Calculated properties

HSE06-D3(BJ)//r2SCAN+rVV10 with a ωB97M-V cluster correction run on Si(100)-(2×1) with two H per dimer, one on each dimer atom, reaction Mo(C6H6)2 → Mo(C6H6)* + C6H6, supercell area of 1.18 nm² (remark: not checked against measurements; other bonds change too) finished: desorption energy of the gaseous product = 0.47 eV
r2SCAN+rVV10//rev-vdW-DF2 run on CF_ads on tungsten (110) (remark: the same calculation in rev-vdW-DF2 missed its lab check) finished: formation energy (against CH4(g), HF(g) and H2(g)) = 0.85 eV
r2SCAN+rVV10 run on hydroxylated (101) face of α-cristobalite (SiO2) bearing 4.9 Q³ silanols per nm², etch step (*O)3Si(CH3) + HF(g) → (*O)3SiF + CH4(g) (HF replacing CH3), in-plane cell area of 1.63 nm² finished: length of the new Si-F bond in the product = 1.57 Å
LAK on r2SCAN geometries run on amorphous InGaZnO4, Zn atom (bonded to 4 O; 3.22 Å from the defect) at interstitial H (charge -1; as H on metal; nearest metals Zn at 1.6 Å, Zn at 1.8 Å, In at 2.7 Å, In at 2.7 Å and Zn at 3.2 Å) (remark: such values missed their lab check; a learned potential made the glass; usually not the lowest form at this charge; includes a lasting rearrangement of the glass) finished: quadrupole coupling C_Q of ⁶⁷Zn = -14.9 MHz
LC-ωPBE-D3(BJ)/SMD//B3LYP-D4 run on Si–C bond cleavage in Si(CH2SiH3)(OH)2-CH2SiH3 (SiC or SiCO cluster model) via acid hydrolysis with H3O⁺ in water, 3 additional explicit water molecules, 1 M etchant, direct pathway without adduct formation (remark: this method missed its lab check; probably too high, as the hydronium must stay beside the bond) finished: Gibbs energy of the reactant complex relative to the separated reactants (25 °C) = 29.3 kJ/mol, Gibbs energy of the first transition state relative to the separated reactants (H transfer, 25 °C) = 160.7 kJ/mol, Gibbs energy of the intermediate relative to the separated reactants (with the bond whole, 25 °C) = 138.0 kJ/mol, Gibbs energy of the product complex relative to the separated reactants (25 °C) = -36.7 kJ/mol
PBE0-D3(BJ)//ωB97X-D3(BJ) run on reaction GeH3(SH)(g) + e⁻ → GeH3(g) + SH⁻(g) (remark: not checked against measurements) finished: thermochemical threshold energy at 0 K = 1.08 eV
HSE06 ΔSCF on r2SCAN+rVV10 geometries run on hydroxylated monoclinic HfO2(-111) surface (2.3 terminal OH/nm², 2.3 bridging OH/nm²), surface O atom (bonded to Hf, and to Si of the adsorbate; 0.1 Å above the adsorbate-free surface's top heavy atom) beside reacted Si(nPr)Cl3 (split into C3H7Cl2Si (on Hf and O) and Cl (on Hf)), surface concentration Γ = 0.76 nm⁻² (remark: its lab check passed, but had no case like this; other products may be lower) finished: core-level O 1s binding energy (from the vacuum level of the adsorbate-free surface, calibrated to one measured line) = 535.86 eV, core-level O 1s binding-energy shift (relative to the substrate's own line) = 0.67 eV
B2GP-PLYP-D3(BJ)//ωB97X-D3(BJ) run on the gas-phase dissociative ionization e⁻ + ZrCp2Cl2 → ZrCpCl2⁺ + Cp + 2 e⁻ (remark: not checked against measurements) finished: thermochemical threshold energy at 0 K = 10.84 eV
r2SCAN with HSE06 band edges run on hexagonal lanthanum oxide, substitutional Cr on the La site (remark: a charge may not be stable; such peaks were too low in GaN; this method missed its lab check on levels) finished: emission peak if radiative (hole capture at charge 0) = 1.77 eV
CCSD(T)//PBE0-D3(BJ) run on gas-phase reaction CH3CH(OH)CH2NCH2 → CH3CH(CH2)OH + CH2N (remark: not checked against measurements) finished: reaction enthalpy at 298 K = 316.1 kJ/mol
B3LYP-D4/C-PCM run on third transition state in the aqueous cleavage of the Si-Si bond of SiH2(OH)-SiH2SiH3 (a cluster model of silicon) by OH⁻, 3 further explicit waters, etchant at 1 mol/L, associative path; at this point: H transfer finished: Si-Si distance (bond to the leaving group) = 4.053 Å, magnitude of the imaginary frequency = 1143 cm-1
r2SCAN ΔSCF run on amorphous InZnO_x (In/Zn = 1/3), O atom (neighbours Zn at 1.97 Å (which has 5 O), Zn at 1.98 Å (4 O), Zn at 2.02 Å (5 O), In at 2.21 Å (6 O)), melt-quench model no. 1, without defects (remark: not checked against measurements; a learned potential made the glass) finished: core-level O 1s binding-energy shift (relative to its element's mean in the defect-free film) = -0.32 eV
r2SCAN+rVV10 on rescaled rev-vdW-DF2 geometries run on O_Ni defect at a site 5.2 Å under the (100) surface of ferromagnetically ordered Ni, O moves off-site on relaxation (remark: the same calculation in rev-vdW-DF2 missed its lab check on pure metals) finished: substitution energy (O taken from gaseous H2O minus H2, Ni returned to ferromagnetic solid Ni) = 2.99 eV
LAK + a wind-force scattering model run on Rh in Fm-3m, jump of one solute Zn atom into a neighboring Rh vacancy, 2.69 Å jump with fractional vector 0, 0.5, 0.5 (remark: the same calculation in r2SCAN missed its lab check; its sign is often wrong in transition metals) finished: electron-wind coefficient K, the wind's effective charge times the resistivity (negative if pushed along the electron flow) (current along the jump) = 29 μΩ cm
harmonic transition-state theory on rev-vdW-DF2 run on the reaction Ru(acac)3* → Ru(CH3C(O)CHC(CH2)O)(acac)2* + H* on Ru(0001) precovered with 1.3 acac per nm², 1.59 nm² cell, acac: acetylacetonate (remark: this method missed its lab check on clean surfaces' barriers; any barrier to entering the layer is left out; may be too fast, as any rise to the separated fragments isn't counted) finished: log10 of the reaction probability per collision from the gas (300 °C, if the layer doesn't block it) = 0.0
harmonic transition-state theory on optB88-vdW//rev-vdW-DF2 run on the reaction Si3H8* + Cl* → SiH3SiH2SiH2* + HCl* on Co/Si-terminated CoSi(100) (remark: the same calculation in rev-vdW-DF2 missed its lab check on barriers; an adsorbate has partly split) finished: log10 of the forward rate constant in s⁻¹ (200 °C, per site at unit coverages) = 1.6, log10 of the forward rate constant in s⁻¹ (300 °C, per site at unit coverages) = 3.6, log10 of the forward rate constant in s⁻¹ (400 °C, per site at unit coverages) = 5.1, log10 of the backward rate constant in s⁻¹ (300 °C, per site at unit coverages) = 9.7
optB88-vdW//r2SCAN+rVV10 run on amorphous Si3N4 with surface densities of 4.3 NH2 and 4.3 NH per nm², bis(ethylbenzene)molybdenum adsorbed, supercell area of 1.16 nm² (remark: not checked against measurements; a structure isn't fully relaxed; crowded by its periodic images; one patch of a glass that a learned potential made; the slab has a lower form) finished: molecular adsorption energy (negative if bound) = -1.24 eV
rev-vdW-DF2 run on CH2CHC adsorbed on NiSi(111) exposing both Ni and Si atoms finished: net Bader charge on the adsorbate = -2.56 e, work function change on adsorption (one adsorbate per 1.16 nm²) = -0.29 eV, highest harmonic wavenumber of the adsorbate = 2966 cm-1
transition-state theory on rev-vdW-DF2//r2SCAN+rVV10 run on TiN (100), bare, reaction Ru(tmm)(CO)3 → Ru(tmm)(CO)2* + CO* (Ru(tmm)(CO)3 = tricarbonyl(trimethylenemethane)ruthenium) at a full inhibitor layer of methanethiol (bound by MeSH → CH3S* + ½ H2; 6.2 per nm²), supercell area 1.78 nm², p_gas = 10 Pa (remark: not checked against measurements; from a constrained structure, not a true saddle; the product can fall back, so it assumes a further step that takes 1 s; with estimated vibrations) finished: log10 of the net rate per site in s⁻¹, ignoring competing reactions (150 °C) = -27.0, log10 of the net rate per site in s⁻¹, ignoring competing reactions (250 °C) = -24.4, log10 of the net rate per site in s⁻¹, ignoring competing reactions (350 °C) = -22.7
ωB97M-V//ωB97X-D3(BJ) run on the gas-phase addition MoOCl3 + HCl → Mo(OH)Cl4 (remark: not checked against measurements) finished: activation enthalpy at 298 K (from separated reactants, doublet path) = 54.9 kJ/mol
r2SCAN+rVV10 run on polar orthorhombic Hf0.5Zr0.5O2 (space group 29) with cation-site Sb at 6.25% and compensating O vacancies on 1.56% of the O sublattice, zero external stress, random alloy modelled by one Hf15Zr15Sb2O63 SQS finished: mean Born effective charge of Sb = 4.46 e, mean Born effective charge of Hf = 5.27 e, mean Born effective charge of Zr = 5.34 e, mean Born effective charge of O = -2.67 e
r2SCAN on r2SCAN+rVV10 geometries run on free-standing (101) slab of tetragonal (P42/nmc) HfO2 with 6 cation layers, Miller indices referred to a 3.6 × 3.6 × 5.2 Å cell, clean surfaces, 2 La substituting for Hf and 1 O vacancy per 45 Å² cell, dopants in the central layers (remark: not checked against measurements; includes the doped film's leaving its phase) finished: solution energy (taking up hexagonal La2O3 and giving off monoclinic HfO2) = -0.578 eV per La, magnitude of the change on doping in the vacuum-level step = 0.48 eV
ωB97M-V//ωB97X-D3(BJ) run on gas-phase dissociation AlMe2(OAc)⁻ → AlMe2 + OAc⁻ (remark: not checked against measurements; the ion is at best metastable) finished: dissociation energy at 0 K = 2.61 eV
r2SCAN on HSE06 geometries run on zinc blende Si0.5Ge0.5 in F-43m, Si vacancy, an ordered alloy, charge +1, spin 1/2, about C3v symmetry, nucleus: Ge with 3 Si at 2.41 Å, with the most spin (remark: sensitive to the k-mesh) finished: net spin on the atom (in its Voronoi cell) = 0.401 electrons